Simulation summary

A surface In atom (bonded to 6 O; 1.7 Å below the adsorbate-free surface's top heavy atom) beside reacted HCl (split into Cl (on In) and H (on O)) on hydroxylated bixbyite In2O3(111), with 3.4 bridging OH per nm² (coverage 0.56 per nm²) was studied in r2SCAN+rVV10 (remark: other products may be lower), where its shortest bond length In-O equals 2.11 Å and its longest bond length In-O equals 2.30 Å.